| Crystal | Symmetry | Functional | Result | expt. |
|---|---|---|---|---|
| Hf3Nb3Au2 | R32 | r2SCAN meta-GGA | density 13.29 g/cm3; nearest-neighbor distance averaged over all atoms 2.736 angstrom; unit cell dimension a 7.497 angstrom; cell parameter along the c axis 9.303 angstrom; mean interatomic distance between niobium and its 14 nearest neighbouring atoms 3.091 angstrom; mean interatomic distance between hafnium and its 14 nearest neighbouring atoms 3.099 angstrom | - |
| Pt4NbV3 | I4/mmm | r2SCAN meta-GGA | density 14.61 g/cm3; nearest-neighbor distance averaged over all atoms 2.713 angstrom; unit cell dimension a 5.427 angstrom; cell parameter along the c axis 7.920 angstrom; avg. NN distance at the Pt site (12 neighbors) 2.742 angstrom | - |
| elemental rhodium | I4/mmm | r2SCAN meta-GGA | density 12.16 g/cm3; nearest-neighbor distance averaged over all atoms 2.655 angstrom; unit cell dimension a 3.254 angstrom; cell parameter along the c axis 2.655 angstrom; avg. NN distance at the Rh site (10 neighbors) 2.656 angstrom | Rh (fcc, Fm-3m): density = 12.4 g/cm³ (293 K) |
| K2TiH6 | P-62m | r2SCAN meta-GGA | density 2.141 g/cm3; nearest-neighbor distance averaged over all atoms 2.037 angstrom; unit cell dimension a 6.185 angstrom; cell parameter along the c axis 3.093 angstrom; avg. NN distance at the Ti site (9 neighbors) 1.895 angstrom | - |
| PdBi2 | Pa-3 | r2SCAN meta-GGA | density 11.19 g/cm3; nearest-neighbor distance averaged over all atoms 2.799 angstrom; unit cell dimension a 6.778 angstrom; Bi-site bond distance averaged over the first neighbor shell 2.799 angstrom | PdBi2 (α, C2/m): density = 11.65 g/cm³ (X-ray density) |
| ZnCdH2O2F2 | Pm | r2SCAN meta-GGA | density 5.089 g/cm3; nearest-neighbor distance averaged over all atoms 1.457 angstrom; unit cell dimension a 4.728 angstrom; b-axis length 3.256 angstrom; cell parameter along the c axis 5.295 angstrom; β (conventional cell) 90.31 ° | - |
| Na2AgTlBr2Cl4 | P1 | r2SCAN meta-GGA | density 4.112 g/cm3; nearest-neighbor distance averaged over all atoms 2.686 angstrom; unit cell dimension a 6.975 angstrom; b-axis length 7.011 angstrom; cell parameter along the c axis 7.405 angstrom; mean interatomic distance between chlorine and its 4 nearest neighbouring atoms 2.771 angstrom | - |
| La2Co4Si3Ge | Amm2 | r2SCAN meta-GGA | density 6.839 g/cm3; nearest-neighbor distance averaged over all atoms 2.445 angstrom; unit cell dimension a 5.599 angstrom; b-axis length 5.598 angstrom; cell parameter along the c axis 10.39 angstrom; mean interatomic distance between germanium and its 4 nearest neighbouring atoms 2.344 angstrom | - |
| VSTe | P-6m2 | r2SCAN+D3(BJ) | density 5.499 g/cm3; nearest-neighbor distance averaged over all atoms 2.541 angstrom; unit cell dimension a 3.372 angstrom; cell parameter along the c axis 12.92 angstrom; avg. NN distance at the V site (6 neighbors) 2.541 angstrom | - |
| Cd3HgTe4 | R3m | r2SCAN meta-GGA | density 6.162 g/cm3; nearest-neighbor distance averaged over all atoms 2.840 angstrom; unit cell dimension a 4.642 angstrom; cell parameter along the c axis 45.42 angstrom; avg. NN distance at the Te site (4 neighbors) 2.841 angstrom | - |
| Rb2ZrF6 | Fm-3m | HSE06 hybrid DFT | density 3.438 g/cm3; nearest-neighbor distance averaged over all atoms 2.268 angstrom; unit cell dimension a 8.991 angstrom; F-site bond distance averaged over the first neighbor shell 2.005 angstrom | - |
| Cr3Si-type Ta3Pt | - | DFT (PBEsol) | density 18.10 g/cm3; nearest-neighbor distance averaged over all atoms 2.643 angstrom; unit cell dimension a 5.135 angstrom; mean interatomic distance between tantalum and its 14 nearest neighbouring atoms 2.984 angstrom | - |